DFT results

At the TASK on r2SCAN+rVV10 geometries level, a shorted metal-ferroelectric-metal structure of Pca2_1 HfO$_2$(111) with Ru(0001) as top and bottom electrodes (6 cation planes thick, hcp Ru strained to fit the film, abrupt single-domain model, polarization counted from cubic fluorite, with 1/2 O removed and 1/2 F added for each outermost cation at its top interface, polarized away from the top interface) (remark: not checked against measurements) shows a change in conduction band offset at the top electrode relative to the stoichiometric interface of -0.27 eV.